compound; case; method; remark; gallium-69 contact hyperfine constant [MHz]; b(⁶⁹Ga) (axial hf term, A∥ = a + 2b) [MHz]
gallium mononitride; Mo_{i}, charge +2, spin 1, about Cs symmetry, nucleus: Ga with 4 N at 1.93 to 1.96 Å, 3.88 Å from the atom with the most spin; HSE06; the isotropic part lacks core polarization; 29.9; 2.18